Compound & Symmetry & Case & Theory & Result \\
\hline
KScO2 & P63/mmc & (11-20) surface, 4.8 Å film & r²SCAN+D3(BJ) & surface energy 1.47 J/m² \\
Lu$_2$AuCu & Pmc2$_1$ & - & r2SCAN & a-axis length 4.506 Å; unit-cell parameter b 5.396 Å; c-axis length 6.968 Å; density ρ 11.97 g cm⁻³; nearest-neighbor distance averaged over all atoms 2.825 Å; mean Au–neighbor distance (9 nearest neighbors) 2.904 Å \\